Simulation summary

| Formula | Case | Theory | Remark | E_seg,min (from a substitutional site in bulk RuAl, negative if bound) [eV] |
|---|---|---|---|---|
| Co-for-Ru substitution at the Σ5 (310)[001] symmetric tilt grain boundary in RuAl of CsCl type | one solute atom per 0.84 nm² | GGA-PBEsol | not checked against measurements | 0.34 |